Simulation summary

Compound	Space group	Functional	Optical reflectivity R at 450 nm [%]	Optical reflectivity R at 550 nm [%]	Optical reflectivity R at 633 nm [%]	Optical reflectivity R at 650 nm [%]
Sc6ZnP2	P-62m	r²SCAN	33	43	53	54
CuCoYSi2	I-4m2	r²SCAN	45	44	55	55
ScNi6Ge4	P-6m2	r²SCAN	45	50	54	54
Sc6IrCu2	Immm	r²SCAN	46	55	56	56
NiTaTi	Fmmm	r²SCAN	55	61	64	64
AuPtSr2	P21/m	r²SCAN	39	44	41	41
SnCuV2	P4/mmm	r²SCAN	53	52	52	51
Au6Zr2Hf	C2/m	r²SCAN	46	51	51	51